Computed values

DFT-r2SCAN gives CoPd$_5$Cu$_6$ (Immm) a field gradient Vzz (Co) of -0.49 ×10²¹ V/m², a field gradient's asymmetry (Co) of 0.27, a quadrupole coupling size (Co) of 4.99 MHz and a highest NQR line (Co) of 1.06 MHz.